Simulation summary

Within r2SCAN meta-GGA, Si₃₉BC₃₉As [Cm] is found to have a net spin moment of 0.00 μB/atom. Within r2SCAN meta-GGA, Ba4Ti2Nb4O13 [Fmm2] is found to have a net spin moment of 0.00 μB/atom. Hf₈N [P3̄m1] was studied in r2SCAN meta-GGA, where its net spin moment equals 0.00 μB/atom. Ca₄TiSnGe₄F₃₀ [R3̄] was studied in r2SCAN meta-GGA, where its net spin moment equals 0.00 μB/atom. TlYTeSe [P2₁/m] was studied in r2SCAN+rVV10, where its net spin moment equals 0.00 μB/atom. Lu2Hf3N6 [C2/m] was studied in GGA-PBEsol, where its net spin moment equals 0.00 μB/atom. AuPS [Pnma] was studied in r2SCAN meta-GGA, where its net spin moment equals 0.00 μB/atom. Within r2SCAN meta-GGA, stannite Cu₂CdGeS₄ is found to have a net spin moment of 0.00 μB/atom. Zr₂SnIrTe₂ [P4̄m2] was studied in r2SCAN meta-GGA, where its net spin moment equals 0.00 μB/atom. Within r2SCAN+rVV10, BaAg2SiS4 [I-42m] is found to have a net spin moment of 0.00 μB/atom. GaZr₄N₃ [P6₃/mmc] was studied in r2SCAN meta-GGA, where its net spin moment equals 0.00 μB/atom. Within r2SCAN meta-GGA, Pb₂Be₈AlTaO₁₄ [Pmc2₁] is found to have a net spin moment of 0.00 μB/atom. Ca₂PaN₃ [C2/c] was studied in r2SCAN meta-GGA, where its net spin moment equals 0.00 μB/atom. Within r2SCAN meta-GGA, Ta₂Sb [P4/nmm] is found to have a net spin moment of 0.00 μB/atom. rhombohedral CsGeCl₃ was studied in r2SCAN+rVV10, where its net spin moment equals 0.00 μB/atom. Mn₆Fe₄Ge₅Si [Amm2] was studied in r2SCAN meta-GGA, where its net spin moment equals 1.79 μB/atom. Within r2SCAN meta-GGA, V4Ni12Cu3Zn [P21/m] is found to have a net spin moment of 0.00 μB/atom. MnSn₄O₄(PO₄)₅ [P1] was studied in r2SCAN+rVV10, where its net spin moment equals 0.00 μB/atom. Within r2SCAN meta-GGA, KLa₄Zn₂GeAsO₅ [P2₁/m] is found to have a net spin moment of 0.00 μB/atom. Within r2SCAN meta-GGA, Zr₂Tc₂C₃ [C2/m] is found to have a net spin moment of 0.00 μB/atom. ZnF₂ [I4̄2d] was studied in r2SCAN meta-GGA, where its net spin moment equals 0.00 μB/atom. Hf₅Sn₂C₄ [P3̄m1] was studied in r2SCAN meta-GGA, where its net spin moment equals 0.00 μB/atom. Within r2SCAN meta-GGA, LaPd₆Ag [P4/mmm] is found to have a net spin moment of 0.00 μB/atom. TiOs₃Al₂ [P3̄m1] was studied in r2SCAN meta-GGA, where its net spin moment equals 0.00 μB/atom. BaPt4Cu [P-6m2] was studied in r2SCAN meta-GGA, where its net spin moment equals 0.00 μB/atom. Within r2SCAN+rVV10, TlScO₂(OH)₂ [Pm] is found to have a net spin moment of 0.00 μB/atom. MnTaN₂ [Cmcm] was studied in r2SCAN+rVV10, where its net spin moment equals 0.00 μB/atom. Within r2SCAN+rVV10, RbClO4 [P-3m1] is found to have a net spin moment of 0.00 μB/atom. Within r2SCAN meta-GGA, BaSrZrTi2O8 [C2] is found to have a net spin moment of 0.00 μB/atom. LiZn₂GaO₄ [I4̄] was studied in HSE06 hybrid DFT, where its net spin moment equals 0.00 μB/atom. Within r2SCAN+rVV10, CsTa₈Te₁₂ [P1̄] is found to have a net spin moment of 0.00 μB/atom. Within r2SCAN meta-GGA, La₁₅ReO₁₆Se₄S₈ [Pmm2] is found to have a net spin moment of 0.00 μB/atom.